DFT results

Task: estimate the r²SCAN+rVV10 result for an unsupported 6-cation-layer slab model of the rutile (P42/mnm) SnO2 (110) surface (2×1 lateral cell (43 Å²), no adsorbates, 1 substitutional Ti at Sn sites, dopants in cation layer 1 from the surface) (remark: this method missed its lab check).
Answer: segregation energy from the film's middle (negative if favorable) -0.602 eV per Ti

Task: estimate the LDA on r²SCAN+rVV10 geometries result for a freestanding (010)-oriented ZrO2 thin film 6 cation layers thick, cut from the ferroelectric orthorhombic Pca2_1 phase (spontaneous polarization along c, 2×1 cell, bare surfaces, 1 Zr replaced by Ti per 54 Å² cell, dopants in the outermost cation plane) (remark: the same calculation in r2SCAN+rVV10 missed its lab check).
Answer: segregation energy from the film's middle (negative if favorable) -0.646 eV per Ti

Task: estimate the r²SCAN+rVV10 result for a freestanding (111)-oriented Hf0.5Zr0.5O2 thin film 6 cation layers thick, cut from the ferroelectric orthorhombic Pca2_1 phase (polar axis c, Hf and Zr in alternate planes, with 1 × (OH⁻ added on the positive face and H⁺ added on the negative face), doped with 1 Ti for Hf per 45 Å² cell, dopants in the outermost cation layer at the polarization's positive face) (remark: this method missed its lab check).
Answer: segregation energy from the film's middle (negative if favorable) -0.389 eV per Ti